- cubic GdRuGa$_{3}$ (Pm$\bar{3}$m), 99Ru Mössbauer spectrum: DFT-r2SCAN δ(Ru) relative to metallic Ru -0.42 mm/s, quadrupole coupling eQV_zz at the Ru site 0.21 mm/s, V$_{zz}$(Ru) 2.74 ×10²¹ V/m²
- orthorhombic Mg$_{3}$Ru (Pmmn), 99Ru Mössbauer spectrum: DFT-r2SCAN δ(Ru) relative to metallic Ru -0.44 mm/s, quadrupole coupling eQV_zz at the Ru site -0.34 mm/s, V$_{zz}$(Ru) -4.33 ×10²¹ V/m², η$_{Q}$(Ru) 0.32
- La2Ru2Sn2N (C2/m), 99Ru Mössbauer spectrum: DFT-r2SCAN δ(Ru) relative to metallic Ru -0.33 mm/s, quadrupole coupling eQV_zz at the Ru site 0.15 mm/s, V$_{zz}$(Ru) 1.99 ×10²¹ V/m², η$_{Q}$(Ru) 0.21
- cubic MgNiRuGe (F$\bar{4}$3m), 99Ru Mössbauer spectrum: DFT-r2SCAN δ(Ru) relative to metallic Ru -0.56 mm/s, quadrupole coupling eQV_zz at the Ru site 0.00 mm/s
- Fe5RuIr6 (Immm), 99Ru Mössbauer spectrum: DFT-r2SCAN δ(Ru) relative to metallic Ru -0.06 mm/s, quadrupole coupling eQV_zz at the Ru site 0.18 mm/s, V$_{zz}$(Ru) 2.29 ×10²¹ V/m², η$_{Q}$(Ru) 0.71
- tetragonal La$_{2}$Mg$_{17}$Ru$_{4}$ (I$\bar{4}$2m), 99Ru Mössbauer spectrum: DFT-r2SCAN δ(Ru) relative to metallic Ru -0.38 mm/s, quadrupole coupling eQV_zz at the Ru site 1.01 mm/s, V$_{zz}$(Ru) 13.0 ×10²¹ V/m², η$_{Q}$(Ru) 0.04
- tetragonal LaRuAsN (P4/nmm), 99Ru Mössbauer spectrum: DFT-r2SCAN δ(Ru) relative to metallic Ru -0.53 mm/s, quadrupole coupling eQV_zz at the Ru site 0.28 mm/s, V$_{zz}$(Ru) 3.61 ×10²¹ V/m², η$_{Q}$(Ru) 0.00
- ZrRuSn (P4/nmm), 99Ru Mössbauer spectrum: DFT-r2SCAN δ(Ru) relative to metallic Ru -0.35 mm/s, quadrupole coupling eQV_zz at the Ru site -0.37 mm/s, V$_{zz}$(Ru) -4.76 ×10²¹ V/m², η$_{Q}$(Ru) 0.00
- tetragonal YRuRhB$_{2}$ (I$\bar{4}$m2), 99Ru Mössbauer spectrum: DFT-r2SCAN δ(Ru) relative to metallic Ru -0.10 mm/s, quadrupole coupling eQV_zz at the Ru site 0.90 mm/s, V$_{zz}$(Ru) 11.7 ×10²¹ V/m², η$_{Q}$(Ru) 0.00
- LaTaRu2 (P4/mmm), 99Ru Mössbauer spectrum: DFT-r2SCAN δ(Ru) relative to metallic Ru -0.02 mm/s, quadrupole coupling eQV_zz at the Ru site 0.28 mm/s, V$_{zz}$(Ru) 3.64 ×10²¹ V/m², η$_{Q}$(Ru) 0.00
- Ta2W2Ru (I4/mmm), 99Ru Mössbauer spectrum: DFT-r2SCAN δ(Ru) relative to metallic Ru -0.02 mm/s, quadrupole coupling eQV_zz at the Ru site -0.34 mm/s, V$_{zz}$(Ru) -4.34 ×10²¹ V/m², η$_{Q}$(Ru) 0.00